Task: estimate the DFT-PBEsol result for Mo2Pd3(001) [I4/mmm, #139] (9.9 Å film).
Answer: surface energy per unit area 1.7 J/m²

Task: estimate the DFT-r2SCAN result for CoCuS2(11-20) [R-3m, #166] (8.3 Å film).
Answer: surface energy per unit area 0.9 J/m²

Q: What does DFT-PBEsol give for the (001) surface of V2Pt [Fmmm] (11.7 Å film)?
A: The surface energy per unit area is 3.5 J/m².

Task: estimate the r2SCAN+D3(BJ) result for ordered Hg0.6Zn0.4Te(100) [C2, #5] (20.0 Å film).
Answer: surface energy per unit area 0.5 J/m²

Q: What does DFT (LDA) give for the (11-20) surface of ScSH [P-6m2] (6.9 Å film) (remark: doubtful: it includes the strain energy of another functional's geometry)?
A: The surface energy per unit area is 1.5 J/m².

Task: estimate the r2SCAN+SOC result for the (010) surface of CaMg5Ga2 [Immm] (12.6 Å film) (remark: doubtful: it includes the strain energy of another functional's geometry).
Answer: surface energy per unit area 0.8 J/m²

Q: What does optB88-vdW give for BaSn2Te3(11-20) [P-3m1, #164] (9.2 Å film) (remark: doubtful: it includes the strain energy of another functional's geometry)?
A: The surface energy per unit area is 0.4 J/m².

Q: What does vdW-DF3-opt1 give for the (100) surface of La6PtZn5 [Cmmm] (7.8 Å film) (remark: doubtful: it includes the strain energy of another functional's geometry)?
A: The surface energy per unit area is 1.0 J/m².

Q: What does HISS give for Co2MoTi3(101) [P4/mmm, #123] (8.6 Å film) (remark: doubtful: it includes the strain energy of another functional's geometry)?
A: The surface energy per unit area is 2.8 J/m².

Q: What does DFT-PBEsol give for the (11-20) surface of GaAl3As3Sb [P3m1] (6.1 Å film)?
A: The surface energy per unit area is 0.7 J/m².

Q: What does vdW-DF-C09 give for Pt5ScZn4(110) [P4/mmm, #123] (6.1 Å film) (remark: doubtful: it includes the strain energy of another functional's geometry)?
A: The surface energy per unit area is 2.1 J/m².

Q: What does r2SCAN+rVV10 give for the (0001) surface of MoPt3Pd3 [P63/m] (9.0 Å film)?
A: The surface energy per unit area is 2.2 J/m².

Q: What does PET-OMAD-S (machine-learned potential) give for the (101) surface of SnGeSe4 [P-42c] (5.0 Å film)?
A: The surface energy per unit area is 0.1 J/m².

Q: What does DFT-r2SCAN give for AlAu4(001) [I4/m, #87] (9.5 Å film)?
A: The surface energy per unit area is 1.2 J/m².

Task: estimate the BLYP result for AuIn2Pd8(001) [Immm, #71] (12.0 Å film) (remark: doubtful: it includes the strain energy of another functional's geometry).
Answer: surface energy per unit area 0.9 J/m²

Task: estimate the DFT-r2SCAN result for AlCa3Mg2(110) [P4/mmm, #123] (8.1 Å film).
Answer: surface energy per unit area 0.7 J/m²

Task: estimate the DFT-r2SCAN result for the (101) surface of La5In3 [I4/mcm] (11.0 Å film).
Answer: surface energy per unit area 0.8 J/m²

Q: What does MACE-MPA-0 (machine-learned potential) give for ordered CdS0.4Se0.6(100) [C2, #5] (9.5 Å film)?
A: The surface energy per unit area is 0.6 J/m².

Q: What does DFT-r2SCAN give for the (110) surface of VCrMnGe [F-43m] (8.1 Å film) (remark: doubtful)?
A: The surface energy per unit area is 1.7 J/m².

Task: estimate the DFT (LDA) result for the (110) surface of Ti2FeIn [P4/mmm] (4.1 Å film) (remark: doubtful: it includes the strain energy of another functional's geometry).
Answer: surface energy per unit area 1.8 J/m²

Q: What does optB88-vdW give for Ga4Rh(001) [P-42_1c, #114] (6.5 Å film) (remark: doubtful: it includes the strain energy of another functional's geometry)?
A: The surface energy per unit area is 1.0 J/m².

Task: estimate the DFT-r2SCAN result for wurtzite aluminium arsenide(11-20) [P6_3mc, #186] (14.0 Å film).
Answer: surface energy per unit area 0.8 J/m²

Q: What does DFT-HSE06 give for the (110) surface of WMoAl2 [P4mm] (11.4 Å film) (remark: doubtful: it includes the strain energy of another functional's geometry)?
A: The surface energy per unit area is 2.1 J/m².

Task: estimate the DFT-HSE06 result for Se3Ti2(10-11) [R-3c, #167] (10.3 Å film) (remark: doubtful: it includes the strain energy of another functional's geometry).
Answer: surface energy per unit area 0.8 J/m²

Task: estimate the SevenNet-0 (machine-learned potential) result for CoSi2WZr(100) [I-4m2, #119] (5.6 Å film).
Answer: surface energy per unit area 2.3 J/m²

Task: estimate the DFT-r2SCAN result for Ag2Al2Ba(100) [I4/mmm, #139] (4.4 Å film).
Answer: surface energy per unit area 0.8 J/m²

Q: What does DFT-HSE06 give for the (100) surface of GeS2 [Fdd2] (11.9 Å film) (remark: doubtful: the cells may differ in a second way, such as a distortion that only some of them made, so their differences needn't come from the stated change)?
A: The surface energy per unit area is 0.4 J/m².

Task: estimate the MACE-MPA-0 (machine-learned potential) result for the (100) surface of Mg3La2Co2 [C2/m] (14.9 Å film).
Answer: surface energy per unit area 0.6 J/m²

Task: estimate the optB88-vdW result for Au4Cu2Sr3(001) [C2/m, #12] (8.4 Å film) (remark: doubtful: it includes the strain energy of another functional's geometry).
Answer: surface energy per unit area 0.7 J/m²

Task: estimate the DFT-r2SCAN result for the (100) surface of SrCl4 [P-1] (20.3 Å film).
Answer: surface energy per unit area 0.2 J/m²

Task: estimate the DFT-HSE06 result for NbO4Ti(110) [I4_1md, #109] (9.4 Å film) (remark: doubtful: it includes the strain energy of another functional's geometry).
Answer: surface energy per unit area 0.4 J/m²

Task: estimate the r2SCAN+D3(BJ)-ATM+SOC result for LiNbOsSn(110) [F-43m, #216] (11.1 Å film) (remark: doubtful: it includes the strain energy of another functional's geometry).
Answer: surface energy per unit area 2.3 J/m²